DFT results

With r2SCAN meta-GGA, we obtain for Ir₅Ti₃ (Cmmm) an interband ε2 at 0.5 eV of 41, an interband ε2 at 0.75 eV of 29, an interband ε2 at 1 eV of 34, an interband ε2 at 1.25 eV of 37, an interband ε2 at 1.5 eV of 32 and an interband ε2 at 2 eV of 31. Calculations on CaPt2Zn4 (P42/mnm) with r2SCAN meta-GGA yield an interband ε2 at 0.5 eV of 27, an interband ε2 at 0.75 eV of 31, an interband ε2 at 1 eV of 37, an interband ε2 at 1.25 eV of 21, an interband ε2 at 1.5 eV of 16 and an interband ε2 at 2 eV of 17. With r2SCAN meta-GGA, we obtain for hexagonal MnAs an interband ε2 at 3 eV of 10 and an interband ε2 at 5 eV of 8.5. With r2SCAN meta-GGA, we obtain for Pt₅Y (P6/mmm) an interband ε2 at 0.5 eV of 66, an interband ε2 at 0.75 eV of 50, an interband ε2 at 1 eV of 54, an interband ε2 at 1.25 eV of 37, an interband ε2 at 1.5 eV of 28 and an interband ε2 at 2 eV of 22. With r2SCAN meta-GGA, we obtain for SnZn₆Y₁₂ (Im-3) an interband ε2 at 0.5 eV of 68, an interband ε2 at 0.75 eV of 55, an interband ε2 at 1 eV of 37, an interband ε2 at 1.25 eV of 23, an interband ε2 at 1.5 eV of 20 and an interband ε2 at 2 eV of 21. With r2SCAN meta-GGA, we obtain for Sc3IrGa5 (Amm2) an interband ε2 at 0.5 eV of 38, an interband ε2 at 0.75 eV of 25, an interband ε2 at 1 eV of 30, an interband ε2 at 1.25 eV of 27, an interband ε2 at 1.5 eV of 25 and an interband ε2 at 2 eV of 21. Calculations on Ca₂SiN₂ (Cmce) with r2SCAN meta-GGA yield an interband ε2 at 3 eV of 2.2 and an interband ε2 at 5 eV of 5.8. Calculations on Cu₂MgLa₃ (P4/mmm) with r2SCAN meta-GGA yield an interband ε2 at 0.5 eV of 66, an interband ε2 at 0.75 eV of 37, an interband ε2 at 1 eV of 28, an interband ε2 at 1.25 eV of 24, an interband ε2 at 1.5 eV of 23 and an interband ε2 at 2 eV of 15. Calculations on AgS4 (C2/m) with r2SCAN+rVV10 yield an interband ε2 at 0.5 eV of 7.7, an interband ε2 at 0.75 eV of 9.0, an interband ε2 at 1 eV of 10, an interband ε2 at 1.25 eV of 3.8, an interband ε2 at 1.5 eV of 2.5 and an interband ε2 at 2 eV of 2.1. With r2SCAN meta-GGA, we obtain for AlInBa₃Si₂ (Imm2) an interband ε2 at 3 eV of 14 and an interband ε2 at 5 eV of 5.7. With r2SCAN meta-GGA, we obtain for Sr3Al2Ge4 (C2/m) an interband ε2 at 3 eV of 12 and an interband ε2 at 5 eV of 6.6. Calculations on AlZn₃Ag₄ (I4/mmm) with r2SCAN meta-GGA yield an interband ε2 at 0.5 eV of 47, an interband ε2 at 0.75 eV of 12, an interband ε2 at 1 eV of 5.2, an interband ε2 at 1.25 eV of 5.9, an interband ε2 at 1.5 eV of 16 and an interband ε2 at 2 eV of 15.